Computed values

1. S substituting for Al at the coincidence interface of RuAl(110) with Si-terminated 3C-SiC(111), one solute atom per 1.64 nm², matched at 13:20 surface cells, rotated by 16.1°, SiC strained by 0.8% and -1.3%: r2SCAN (remark: not checked against measurements; an idealized interface, with no sites tried inside the SiC; the host has moments that may be an artifact; includes a transfer of charge that parted faces wouldn't have) free-surface segregation energy from a substitutional site in bulk RuAl (negative if bound) (solute on the SiC fracture surface) -0.72 eV